{"compound": "TlAcI", "space_group": "P-3m1", "method": "r²SCAN+rVV10", "m* of holes parallel to the (001) plane [m₀]": 0.55, "mh* along c [m₀]": 0.81}
{"compound": "Na2BaPuBr8", "space_group": "P2/m", "method": "r²SCAN+rVV10", "mh* at 14° from [101] [m₀]": 0.55, "mh* at 15° from [10−1] [m₀]": 4.8}
{"compound": "CsK3Na2As2", "space_group": "P3m1", "method": "r²SCAN+rVV10", "m* of holes parallel to the (001) plane [m₀]": 3.4, "mh* along c [m₀]": 4.0}
{"compound": "TaIrSe4", "space_group": "Pmn21", "method": "r²SCAN+rVV10", "hole effective mass along the a axis [m₀]": 1.2, "mh* along c [m₀]": 2.6, "effective mass of holes in the b direction [m₀]": 7.0}
{"compound": "Zr(C2O4)(OH)2", "space_group": "C2/c", "method": "r2SCAN", "hole effective mass at 6° from the normal to the bc plane [m₀]": 1.7, "effective mass of holes in the b direction [m₀]": 2.3, "hole effective mass at 6 degrees from the crystallographic c direction [m₀]": 20}
{"compound": "ZnPdF4", "space_group": "C2/c", "method": "r2SCAN", "hole effective mass at 15° from the normal to the bc plane [m₀]": 13, "hole effective mass at 15 degrees from the crystallographic c direction [m₀]": 16}
{"compound": "NaGdMo2O8", "space_group": "I-4", "method": "r2SCAN", "m* of holes parallel to the (001) plane [m₀]": 2.4, "mh* along c [m₀]": 14}
{"compound": "Ca9B2C4Cl8", "space_group": "Cmcm", "method": "r2SCAN", "hole effective mass along the a axis [m₀]": 4.1, "effective mass of holes in the b direction [m₀]": 11, "mh* along c [m₀]": 15}
{"compound": "rhombohedral lanthanum nickel manganese oxide", "space_group": "R-3", "method": "r²SCAN+U", "m* of holes parallel to the (001) plane [m₀]": 0.92, "mh* along c [m₀]": 0.95}
{"compound": "C13H8CuN4O6", "space_group": "P-1", "method": "r²SCAN+rVV10", "mh* at 20° from [011] [m₀]": 6.4, "mh* at 5° from [11−1] [m₀]": 11, "hole effective mass at 20° from the normal to the bc plane [m₀]": 20}
{"compound": "Rb2NaVSe4", "space_group": "Fddd", "method": "r²SCAN+rVV10", "effective mass of holes in the b direction [m₀]": 1.6, "hole effective mass along the a axis [m₀]": 1.8, "mh* along c [m₀]": 32}
{"compound": "Li2GeAs2", "space_group": "P21/c", "method": "r2SCAN", "hole effective mass at 9 degrees from the crystallographic c direction [m₀]": 0.39, "hole effective mass at 9° from the normal to the bc plane [m₀]": 0.97, "effective mass of holes in the b direction [m₀]": 1.0}
{"compound": "InPaV2O8", "space_group": "I-4", "method": "r2SCAN", "m* of holes parallel to the (001) plane [m₀]": 4.1, "mh* along c [m₀]": 1.1}
{"compound": "K2AcScTe4", "space_group": "P2/m", "method": "r²SCAN+rVV10", "valence-band hole effective mass at an angle of 2° to a [m₀]": 0.34, "effective mass of holes in the b direction [m₀]": 0.61, "hole mass 2° off the ab-plane normal [m₀]": 2.3}
{"compound": "titanium disulphide (TiS2)", "space_group": "P63/mmc", "method": "r²SCAN+rVV10", "m* of holes parallel to the (001) plane [m₀]": 0.17, "mh* along c [m₀]": 5.9}
{"compound": "TbY3S6", "space_group": "P21/m", "method": "r2SCAN", "m*h (∥ [10−1]) [m₀]": 0.37, "effective mass of holes in the b direction [m₀]": 1.8, "mh* at 3° from [101] [m₀]": 2.2}
{"compound": "AgCoS2", "space_group": "R-3m", "method": "r2SCAN", "m* of holes parallel to the (001) plane [m₀]": 2.2, "mh* along c [m₀]": 1.3}
{"compound": "RbPdScCl6", "space_group": "P312", "method": "r²SCAN+rVV10", "m* of holes parallel to the (001) plane [m₀]": 9.4, "mh* along c [m₀]": 27}
{"compound": "ScAsO3", "space_group": "C2/c", "method": "r2SCAN", "valence-band hole effective mass at an angle of 6° to a [m₀]": 4.7, "hole mass 6° off the ab-plane normal [m₀]": 10, "effective mass of holes in the b direction [m₀]": 12}
{"compound": "Ag2Cd3P10", "space_group": "R3m", "method": "r2SCAN", "m* of holes parallel to the (001) plane [m₀]": 0.62, "mh* along c [m₀]": 0.42}
{"compound": "Co2O(PO4)", "space_group": "C2/c", "method": "r²SCAN+U", "hole effective mass at 14 degrees from the crystallographic c direction [m₀]": 1.3, "effective mass of holes in the b direction [m₀]": 2.8, "hole effective mass at 14° from the normal to the bc plane [m₀]": 5.1}
{"compound": "Cs2Mg(SO4)2·6H2O", "space_group": "P21/c", "method": "r2SCAN", "effective mass of holes in the b direction [m₀]": 22, "hole effective mass at 19° from the normal to the bc plane [m₀]": 31}
{"compound": "Cs3SnPS7", "space_group": "P-1", "method": "r²SCAN+rVV10", "mh* at 6° from [01−1] [m₀]": 3.9, "mh* at 15° from [111] [m₀]": 15, "hole effective mass at 12° from the normal to the bc plane [m₀]": 36}
{"compound": "SrNi2S4", "space_group": "P21/m", "method": "r2SCAN", "effective mass of holes in the b direction [m₀]": 3.5, "hole effective mass at 14° from the normal to the bc plane [m₀]": 3.9, "hole effective mass at 14 degrees from the crystallographic c direction [m₀]": 6.0}